DFT results

compound  symmetry  case  functional  remark  result
wurtzite aluminium nitride  -  V_Al-V_N, net spin 1 μB at charge -1 and 0 μB at charge -2  HSE06 + one-dimensional multiphonon theory  the carrier changes its orbital on the way; such values missed their lab check badly, and real capture can be far faster  direct multiphonon electron capture cross-section at 300 K, charge state -1 5.4e-23 cm²; direct multiphonon electron capture cross-section at 450 K, charge state -1 1.3e-21 cm²; direct multiphonon rate coefficient for electron capture at T = 300 K into the defect with initial charge q = -1 1.2e-15 cm³/s; apparent activation energy for thermally activated electron capture, from σ_n(T) near 300 K, capture at charge -1 0.19 eV
4H-SiC  P63mc  Fe on Si's site, on the hexagonal site of Si, net spin 3 μB at charge +1 and 4 μB at charge 0  DD-r²SCAN + one-dimensional multiphonon theory with HSE06 coupling  the spin is unsure; from an extrapolated curve; such values missed their lab check badly, and real capture can be far faster  hole-capture cross section of the 0 charge state at 300 K, direct multiphonon process 3.7e-15 cm²
cubic gallium monoarsenide  -  Pt_i defect, net spin 1 μB at charge +1 and 0 μB at charge 0  DD-r²SCAN + one-dimensional multiphonon theory with HSE06 coupling  from an extrapolated curve; near or past the s-wave limit, so it only shows fast capture; such values missed their lab check badly, and real capture can be far faster  hole-capture cross section of the 0 charge state at 300 K, direct multiphonon process 1.4e-13 cm²
α-quartz silicon(IV) oxide  P3221  S_O-Zr_Si, net spin 0 μB at charge 0 and 1 μB at charge -1  HSE06 + one-dimensional multiphonon theory  depends on where the coupling is taken; such values missed their lab check badly, and real capture can be far faster  direct multiphonon electron capture cross-section at 300 K, charge state 0 8.6e-15 cm²; direct multiphonon electron capture cross-section at 150 K, charge state 0 1.1e-14 cm²; direct multiphonon electron capture cross-section at 450 K, charge state 0 7.4e-15 cm²; direct multiphonon rate coefficient for electron capture at T = 300 K into the defect with initial charge q = 0 1.4e-07 cm³/s; apparent activation energy for thermally activated electron capture, from σ_n(T) near 300 K, capture at charge 0 -0.01 eV